Simulation summary

## CZTSe (#121)
r²SCAN+rVV10 results
calculated band gap: 0.0 eV
measured: Cu2ZnSnSe4 (tetragonal, I-4): band gap = 1.0 eV

## Ac₂NiCrO₆ (#87)
r²SCAN+U results
energy of formation: -2.9 eV/atom

## Sr₂Mn₃As₂O₂ (#139)
r2SCAN meta-GGA results
density: 5.45 g/cm³
energy above competing phases: -51 meV/atom
cohesive energy: 4.41 eV/atom
states at Fermi level: 0.27 per eV per atom

## NaCl-type neptunium monotelluride
r2SCAN meta-GGA results
calculated band gap: 0.0 eV

## V₂B (#140)
DFT (PBE) results
energy of formation: -0.6 eV/atom

## BeNi₂F₉ (#1)
r²SCAN+U results
density: 3.97 g/cm³
energy above competing phases: 62 meV/atom

## KNi₄S₄ (#87)
r2SCAN meta-GGA results
remark: the magnetic order is undecided
net moment: 0.1 μB/atom

## ZnTh₂HfP₂N₈ (#5)
DFT (PBEsol) results
energy of formation: -1.2 eV/atom

## LiCrMo2O8 (P1), element: Li
r²SCAN+U results
calculated band gap with all the Li removed: 0.65 eV

## SrMnGe (#129), no spin
r2SCAN meta-GGA results
density: 4.97 g/cm³
cohesive energy: 2.97 eV/atom
states at Fermi level: 1.361 per eV per atom

## NiBO₃ (#148)
r²SCAN+rVV10 results
largest atomic moment: 1.52 μB
magnetisation: 0.29 T
lead of parallel spins over the best other order: 10 meV per magnetic atom

## KOH·2H₂O (#99)
HSE06 hybrid DFT results
calculated least direct gap: 6.78 eV